Calculated properties

LaB2C2 [P4/mbm] / r2SCAN + spin-orbit coupling (remark: The undoped crystal's own electrons and holes change the coefficient by 10 μV/K or more up to 10²¹ per cm³ at 300 K, up to 10²¹ at 600 K and up to 10²¹ at 900 K, and the second set's often at heavier doping and lower temperature too. Those values, of which some even have their sign reversed, hang on the overlap, and on giving electrons and holes the same relaxation time. r2SCAN can close a real gap) / S_undoped(300 K): -4 μV K⁻¹ / S_undoped(600 K): -8 μV K⁻¹ / S_undoped(900 K): -11 μV K⁻¹